Within r2SCAN, the neutral Se vacancy (V$_{\mathrm{Se}}$) in PdRh$_2$Se$_4$ in #227 is found to have a change of the net moment by a vacancy of 0.00 μB.
Within r2SCAN, a neutral Ga vacancy in Sr2Au6Ga3 in R-3c is found to have a change of the net moment by a vacancy of 0.00 μB.
Within r²SCAN+rVV10, a neutral S vacancy in Pb5Bi2S8 in P-3m1 is found to have a change of the net moment by a vacancy of 0.00 μB.
Within r2SCAN, the neutral Ca vacancy (V$_{\mathrm{Ca}}$) in CaPtZn$_2$ in #63 is found to have a change of the net moment by a vacancy of 0.00 μB.
The neutral O vacancy (V$_{\mathrm{O}}$) in Zn$_2$Ni$_{11}$O$_{13}$ in #71 was studied in r²SCAN+U, where its change of the net moment by a vacancy equals 0.00 μB.
The neutral Se vacancy (V$_{\mathrm{Se}}$) in CdZn$_4$Se$_4$S in #44 was studied in HSE06, where its change of the net moment by a vacancy equals 0.00 μB.
The neutral O vacancy (V$_{\mathrm{O}}$) in thallium molybdate (Tl$_2$MoO$_4$) in #5 was studied in r²SCAN+rVV10, where its change of the net moment by a vacancy equals 0.00 μB.
The neutral Cr vacancy (V$_{\mathrm{Cr}}$) in high-temperature clinopyroxene LiCrSi$_2$O$_6$ was studied in r²SCAN+U, where its change of the net moment by a vacancy equals 0.00 μB.
Within r2SCAN, a neutral N vacancy in NaHf5N6 in C2/m is found to have a change of the net moment by a vacancy of 0.00 μB.
The neutral S vacancy (V$_{\mathrm{S}}$) in defect chalcopyrite cadmium thiogallate was studied in HSE06, where its change of the net moment by a vacancy equals 0.00 μB.
Within r²SCAN+U, the neutral vanadium vacancy (Vac$_{\mathrm{V}}$) in Li$_7$Ni$_5$V$_6$O$_{24}$ in #2 is found to have a change of the net moment by a vacancy of -1 μB.
Within r2SCAN, the neutral O vacancy (V$_{\mathrm{O}}$) in CaRhO$_3$ in #63 is found to have a change of the net moment by a vacancy of 0.00 μB.